Simulation summary

Sc2InC MAX phase | GGA-PBEsol | formation energy per atom -0.59 eV/atom